First-principles data

1. NbS$_3$-I (P-1), Ta atom occupying a Nb lattice site (site 1 of 2), 1-in-8 replacement: HSE06+D3(BJ) substitutional energy 0.14 eV
2. Pt3AgCu2Al2 (Pmmm), neutral Cu-on-Al antisite, 32-atom cell, from the pure elements: r2SCAN+D3(BJ)+SOC (remark: doubtful: it includes the strain energy of another functional's geometry) formation enthalpy 1.40 eV
3. tetragonal magnesium beryllium tin arsenide (MgBeSn$_2$As$_4$) (I-4), (100) face, 14.4 Å thick: HSE06 hybrid DFT calculated E$_{gap}$ 1.40 eV
4. monoclinic Se$_3$TeTiZr (Pm): HSE06+D3(BJ) average DOS within approximately ±0.4 eV of the Fermi level 0.180 states/eV per atom
5. orthorhombic beryllium mercury zinc telluride (BeHgZnTe$_3$) (Imm2), (010) face, 8.5 Å thick: DFT-LDA ionization energy 5.11 eV
6. orthorhombic Sr$_3$ZnIn intermetallic (Cmcm): vdW-DF average DOS within approximately ±0.2 eV of the Fermi level 0.617 states/eV per atom
7. monoclinic copper cadmium gallium sulfide (CuCd$_2$GaS$_4$) (Cm), (010) face, 5.8 Å thick: HSE03 conduction band minimum below the vacuum level 3.89 eV
8. IrAsTe (P213), neutral Ir-on-Te antisite, 48-atom cell, from the pure elements: r2SCAN+rVV10 (remark: doubtful: it includes the strain energy of another functional's geometry) formation enthalpy 3.54 eV
9. tetragonal chromium nickel gallium sulfide (Cr$_4$NiGaS$_8$) (I-4m2): SCAN+rVV10 average DOS within approximately ±0.4 eV of the Fermi level 0.296 states/eV per atom, electron spin polarization in an energy window around E$_F$ -45.45 %, maximum local spin moment 2.906 Bohr magnetons
10. Cr2Co3Ni3 (Fmmm): GGA-PBEsol (remark: doubtful) heat of formation 0.02 eV/atom
11. monoclinic scandium hafnium zirconium nitride (ScHf$_2$Zr$_3$N$_6$) (C2/m), (010) face, 9.6 Å thick: r2SCAN meta-GGA average nearest-neighbour interatomic distance 2.186 angstrom, film thickness t from the outermost nuclear positions 7.888 angstrom, shortest interatomic distance d$_{min}$ 2.126 angstrom
12. K2Sn2S5 (C2/c), Cl substituting for S (site 1 of 3), 1 in 20: GGA-PBEsol (remark: doubtful: the moment doesn't fit the electron count, so bands are partly filled on this k-mesh) calculated max. energy gap near E$_F$ 0.974 eV, calculated ε(lowest unoccupied) − ε(highest occupied) 0.000 eV; vs expt.: undoped K2Sn2S5 (monoclinic, C2/c): band gap = 2.36 eV